Calculated properties

SnGeSi10 (Cm), -3% biaxial strain in the (100) plane / r2SCAN / reciprocal of the direction-averaged inverse hole effective mass 0.213 mₑ / average of the two in-plane principal stresses (tension taken as positive) -6.995 GPa
InGa$_{2}$N$_{3}$ (Cm), (001) plane strained biaxially by +3%, remaining dimensions unchanged / PBEsol / reciprocal of the direction-averaged inverse hole effective mass 0.207 mₑ / ΔE vs. the undeformed cell 25.67 meV/atom / average of the two in-plane principal stresses (tension taken as positive) 10.29 GPa
ScAl2Sb3 (P-6m2) / PBE / enthalpy of formation -0.22 eV atom⁻¹
BaSrHf2O6 (Fm-3m) / r2SCAN / theoretical density 7.958 g/cc / mean nearest-neighbour distance 2.239 Å / a-axis length 8.271 Å / average distance from the Hf site to its 6 nearest neighbors 2.068 Å